Computed values

B3LYP-D4/C-PCM with 12 explicit outer waters gives [Cr(C₃H₄N₂)(OH)(H₂O)₄]²⁺ dissolved in water (octahedral, quartet, ligand bound by 1 ring N, protonated at ring N; ligand, in any protonation state: pyrazole) a Cr–N(ligand ring) bond length (mean) of 2.048 Å, a mean Cr–O(hydroxido) bond length of 1.906 Å, an average Cr–OH₂ bond length of 2.023 Å, a number of solute–outer water hydrogen bonds with the solute as donor of 9 and a number of hydrogen bonds donated to the solute by outer-shell water molecules of 2.
B3LYP-D4/C-PCM with 12 explicit outer waters predicts that Cr(C₆H₅N₃)(H₂O)₅³⁺ (aq) (octahedral, quartet, ligand bound by 1 ring N, protonated at ring N; ligand, in any protonation state: benzotriazole) has a Cr–N(ligand ring) bond length (mean) of 2.054 Å, an average Cr–OH₂ bond length of 1.998 Å, a number of solute–outer water hydrogen bonds with the solute as donor of 11 and a number of hydrogen bonds donated to the solute by outer-shell water molecules of 0.00.
B3LYP-D4/C-PCM with 12 explicit outer waters predicts that Cr(C₃H₄N₂)(H₂O)₅³⁺ (aq) (octahedral, quartet, ligand bound by 1 ring N, protonated at ring N; ligand, in any protonation state: pyrazole) has a Cr–N(ligand ring) bond length (mean) of 2.038 Å, an average Cr–OH₂ bond length of 1.997 Å, a number of solute–outer water hydrogen bonds with the solute as donor of 10 and a number of hydrogen bonds donated to the solute by outer-shell water molecules of 1.